Simulation summary

compound; symmetry; system; theory; remark; electron affinity [eV]
RhTeBr; P3m1, No. 156; free-standing 2D crystal, 1-layer slab; LDA+SOC; doubtful; 4.09